DFT results

Compound & System & Functional & Remark & O 1s CLS vs. Mo-bonded O in gas-phase MoO₂Cl₂ [eV] & Final-state component ΔE_final of the O 1s shift from O bonded to Mo in MoO₂Cl₂ gas [eV] \\
\hline
bare GaAs(110) surface & O atom (in ClMoO2; bonded to Mo, and to Ga of the surface; one of 2 alike) of the adsorbed product of the step MoO2Cl2 → MoO2Cl* + Cl*, adsorbate coverage of 0.74 per nm² & r2SCAN ΔSCF on r2SCAN+rVV10 geometries & not checked against measurements; the product may have lower forms; less sure, as electrons probably drifted into a level that the hole pulls down & -2.34 & -2.69 \\